NbW₂MoS₈ [Pmm2], neutral native Nb interstitial, 24-atom cell by r2SCAN+D3(BJ) (remark: doubtful: the cells may differ in a second way, such as a distortion that only some of them made, so their differences needn't come from the stated change) => average DOS within approximately ±0.4 eV of the Fermi level 0.255 states/eV per atom
SrCoTeO₅ [C2/c], (110) slab, 10.4 Å film by PBEsol => average DOS within approximately ±0.2 eV of the Fermi level 0.275 states/eV per atom, degree of spin polarisation around E_F -98.46 %, max. atomic spin moment m_s 2.406 μB
Cd₂OSe [Cmc2₁], (110) slab, 10.8 Å film by LDA (remark: doubtful: the cells may differ in a second way, such as a distortion that only some of them made, so their differences needn't come from the stated change) => ionisation energy 5.65 eV
HfSnS₂Te₂ [P3̄m1], neutral H interstitial, 24-atom cell by rVV10 => average DOS within approximately ±0.4 eV of the Fermi level 0.285 states/eV per atom
HfWSi [Pnma] by r²SCAN => average DOS within approximately ±0.4 eV of the Fermi level 0.367 states/eV per atom
ThBrCl [P21/m], sheet, 1 layer by r2SCAN+SOC (remark: doubtful: it includes the strain energy of another functional's geometry) => E_form -1.90 eV/atom
TiPdIn [P6̄2m] by PBEsol => average DOS within approximately ±0.2 eV of the Fermi level 0.743 states/eV per atom, degree of spin polarisation around E_F -7.85 %, max. atomic spin moment m_s 0.130 μB
monoclinic Ba₂TiO₄, substitutional Ca on the Ba site (8-fold site), 1 in 8 by HSE06 => a-axis lattice constant 6.094 angstrom, b 7.618 angstrom, unit cell dimension c 11.88 angstrom, average nearest-neighbor distance at the 8-coordinate dopant site 2.710 angstrom, relative change in volume per atom -2.860 %
RuB [I4₁md], (110) slab, 6.0 Å film by HSE06 => average DOS within approximately ±0.2 eV of the Fermi level 0.257 states/eV per atom
La2Cr2CSi2 [I4/mmm], (100) surface, 4.0 Å film by r²SCAN => work function Φ 3.15 eV
Pd₇SnP₂Te₂ [I4/mmm], substitutional Sb on the Te site, 1 in 4 by AM05 (remark: doubtful: it includes the strain energy of another functional's geometry) => ΔE_sub 0.12 eV
Ba₂AgIn₂ [C2/m] by r²SCAN => average DOS within approximately ±0.2 eV of the Fermi level 0.574 states/eV per atom
Ta₂Ru₃Co₃ [P4̄m2] by r²SCAN => a-axis lattice constant 3.763 angstrom, unit cell dimension c 7.443 angstrom
c-Zr₃N₄, substitutional Ca on the Zr site, 1 in 12 by PET-OMat-S (machine-learned potential) => ΔE_sub 3.70 eV
SrMg₂SnSi [I4mm], (100) slab, 9.2 Å film by HSE06 => average DOS within approximately ±0.2 eV of the Fermi level 0.317 states/eV per atom
Ag₆SnSb [P4/mmm], neutral Sb vacancy, 32-atom cell by LDA => average DOS within approximately ±0.4 eV of the Fermi level 0.307 states/eV per atom
LaIr₂SnGe [P4/nmm] by GAM => average DOS within approximately ±0.4 eV of the Fermi level 0.676 states/eV per atom
ZrFeNiSi₂ [I4̄m2] by MACE-MPA-0 (machine-learned potential) => mean atomic volume 13.8 Å^3/atom
MgZnO2 [Pmc21], neutral Mg vacancy (site 1 of 2), 32-atom cell by PBEsol (remark: doubtful: the moment doesn't fit the electron count, so bands are partly filled on this k-mesh) => net spin magnetic moment per cell 1.87 μB, max. atomic spin moment m_s 0.396 μB
Zr₆C₃O₂ [C2/m], (110) slab, 14.1 Å film by HSE06 (remark: doubtful: it includes the strain energy of another functional's geometry) => surface energy γ 2.61 J m-2
Cd3Zn2S5 [Imm2], (100) surface, 4.0 Å film by HSE06 => calculated energy band gap 3.34 eV
ZrTa2MoS8 [Pmm2], neutral S vacancy (next to 1 Ta and 2 Zr), 24-atom cell, from the pure elements by rVV10 => ΔE_f 2.42 eV
Hf₃Zr₂SSe₉ [P3m1], neutral Zr-on-Hf antisite (site 1 of 3), 45-atom cell, from the pure elements by r2SCAN+D3(BJ) => ΔE_f -0.05 eV
SrAu6Ge [R-3m], (11-20) surface, 6.9 Å film by PBEsol => average DOS within approximately ±0.2 eV of the Fermi level 0.175 states/eV per atom
LaCe₃Ni₄Bi₄ [P4̄3m] by PBEsol => E_form -0.61 eV/atom
YRuCo₂Ga₄ [R3̄m], substitutional Zn on the Ga site (13-fold site), 1 in 16 by PBEsol => ΔE_sub 0.67 eV
Mg₆InGa₅ [C2/m] by PET-MAD-S 1.6 (machine-learned potential) => Voigt–Reuss–Hill shear modulus 20.35 GPa, VRH-averaged elastic modulus E 53.95 GPa, ν (Hill average) 0.326, longitudinal wave velocity of the polycrystalline aggregate 4.234 km/s, polycrystalline shear wave velocity 2.152 km/s, θ_D from elastic constants 268.2 K
InGa₃Te₃Se [Cm] by rev-vdW-DF2 => mean atomic volume 30.6 Å^3/atom
BaPbCa2SbBiS [I4mm] by LDA (remark: doubtful: the cell and its end members may not have kept one structure) => mixing enthalpy with respect to I4mm Ba₂Ca₂SbBiS and I4mm Pb₂Ca₂SbBiS -13.69 meV/atom
SrPtZn [P-62m], (10-10) surface, 12.5 Å film by HSE06 => work function Φ 2.32 eV
PdNiGe [P4/nmm] by r²SCAN => a-axis lattice constant 3.613 angstrom, unit cell dimension c 6.212 angstrom, density 9.739 g/cm^3, mean nearest-neighbour distance 2.392 angstrom, mean interatomic distance between nickel and its 8 nearest neighbouring atoms 2.456 angstrom; vs experiment: a = 3.595, c = 6.272 Å (PbFCl type, X-ray diffraction), density = 9.74 g/cm³ (PbFCl type, X-ray density, X-ray diffraction)
Ag₂PO₄ [I4/mmm], neutral Ag vacancy, 28-atom cell by HSE06 => average DOS within approximately ±0.4 eV of the Fermi level 0.304 states/eV per atom